Task: estimate the DFT-PBEsol result for Ca$_{2}$Mn$_{2}$SbAsH$_{2}$ in P4mm (1:1 superlattice) (remark: not the ground state).
Answer: density of states within about 0.4 eV of the Fermi level 0.416 states/eV per atom, spin polarisation near the Fermi level -19.36 % and largest spin moment on one atom 1.959 μB

Task: estimate the DFT-PBEsol result for ordered Mg$_{0.5}$Cd$_{0.5}$Te in Pmmn (4:4 superlattice).
Answer: density of states within about 0.4 eV of the Fermi level 0.355 states/eV per atom

Task: estimate the r2SCAN+D3(BJ) result for Ti$_{2}$AlO in P6$_{3}$/mmc.
Answer: density of states within about 0.4 eV of the Fermi level 0.563 states/eV per atom

Q: What does DFT-PBEsol give for Y6AsPTe4 in P2/m (1 + 1 superlattice)?
A: The density of states within about 0.4 eV of the Fermi level is 0.478 states/eV per atom.

Q: What does DFT-PBEsol give for Ta$_{2}$VFe in P4/mmm?
A: The density of states within about 0.4 eV of the Fermi level is 0.801 states/eV per atom, the spin polarisation near the Fermi level is 7.88 %, the largest spin moment on one atom is 0.479 μB, the magnetocrystalline anisotropy (positive for an easy axis) is -0.074 meV/atom, the magnetocrystalline anisotropy per volume (positive for an easy axis) is -0.823 MJ/m³ and the orbital moment of the most magnetic element is 0.016 μB.

Task: estimate the PBEsol+SOC result for CoNi in P4/nmm (4:4 superlattice).
Answer: density of states within about 0.4 eV of the Fermi level 1.270 states/eV per atom, largest spin moment on one atom 1.624 μB and largest orbital moment on one atom, in size 0.071 μB
In experiments on CoNi (Fm-3m), the ordered moment is 1.8 μB (for Co, neutron diffraction).

Q: What does DFT (r2SCAN) give for La$_{2}$ZnCdSi$_{2}$ in Pc (2:2 superlattice)?
A: The density of states within about 0.4 eV of the Fermi level is 0.556 states/eV per atom.

Q: What does DFT-PBEsol give for FePtCo$_{2}$Mn$_{4}$Pd$_{4}$ in P1 (4:4 superlattice) (remark: doubtful)?
A: The density of states within about 0.4 eV of the Fermi level is 1.160 states/eV per atom, the spin polarisation near the Fermi level is -10.45 % and the largest spin moment on one atom is 3.143 μB.

Task: estimate the DFT (r2SCAN) result for NbW$_{2}$Al in P4/mmm.
Answer: density of states within about 0.4 eV of the Fermi level 0.678 states/eV per atom

Task: estimate the r2SCAN+rVV10 result for Hf2CrCd in P4/mmm.
Answer: density of states within about 0.4 eV of the Fermi level 0.879 states/eV per atom

Task: estimate the DFT (LDA) result for TiSe$_{2}$ in R-3m.
Answer: density of states within about 0.4 eV of the Fermi level 0.384 states/eV per atom

Q: What does r2SCAN+D3(BJ)-ATM give for Ta$_{4}$VW in Pmmm (2:2 superlattice)?
A: The density of states within about 0.4 eV of the Fermi level is 1.172 states/eV per atom.